Calculated properties

formula & space group & system & theory & remark & result \\
\hline
Sn$_2$SiGeO$_8$ & P1, No. 1 & - & LDA & - & mean electron mass 0.54 electron masses \\
Zn$_4$S$_3$Se & P3m1, No. 156 & neutral S antisite on the Se site, 32-atom supercell, referenced to the pure elements & LAK & doubtful: it includes the strain energy of another functional's geometry & defect formation energy -0.53 eV \\
LuNi$_2$B$_2$C (lutetium nickel borocarbide) & I4/mmm, No. 139 & - & PBEsol & doubtful: it includes the strain energy of another functional's geometry & energy of formation -0.53 eV per atom \\
Ti-Nb-Mo-Co compound Ti$_6$NbMoCo$_{16}$ & I$\bar{4}$2m, No. 121 & - & PBE & doubtful: it includes the strain energy of another functional's geometry & energy of mixing from Ti3NbCo8 and Ti3MoCo8 in the P-4m2 structure -1.038 meV/atom \\